r2SCAN+rVV10 predicts that a neutral Te vacancy (site 3 of 3) in Mo2SeTe3 (P3m1) (24-atom cell) has a mean outward shift of the defect site's first shell of neighbours of -0.040 Å and a largest shift of a host atom of 0.058 Å. DFT-PBE predicts that a neutral W vacancy in TaW2 (Fmmm) (under -1.2% of biaxial strain in the (001) plane ({110} on the underlying cubic axes), 36-atom cell) has a mean outward shift of the defect site's first shell of neighbours of -0.027 Å and a largest shift of a host atom of 0.070 Å. DFT-r2SCAN gives a neutral N vacancy in AlN (F-43m) (54-atom cell) a mean outward shift of the defect site's first shell of neighbours of -0.003 Å and a largest shift of a host atom of 0.004 Å. DFT-PBE gives a neutral P-on-Ga antisite in InGaAlP3 (P3m1) (24-atom cell) a mean outward shift of the defect site's first shell of neighbours of -0.023 Å and a largest shift of a host atom of 0.173 Å. DFT-PBEsol gives a neutral vacant aluminum site (site 4 of 4) in Al2InN3 (P3m1) (simulation box of 36 atoms) a mean outward shift of the defect site's first shell of neighbours of 0.329 Å and a largest shift of a host atom of 0.358 Å. DFT-PBE predicts that a neutral Cs vacancy in tetragonal CsHF2 (I4/mcm) (32-atom cell) has a mean outward shift of the defect site's first shell of neighbours of 0.194 Å and a largest shift of a host atom of 0.377 Å. DFT-PBE predicts that a neutral niobium-on-silicon antisite (site 1 of 2) in LaNbO8Si2 (I-4m2) (simulation box of 36 atoms) has a mean outward shift of the defect site's first shell of neighbours of 0.168 Å and a largest shift of a host atom of 0.170 Å. DFT-PBEsol gives a neutral vacant chromium site (site 2 of 2) in B4Cr3Mo (Amm2) (simulation box of 24 atoms) a mean outward shift of the defect site's first shell of neighbours of -0.031 Å and a largest shift of a host atom of 0.050 Å.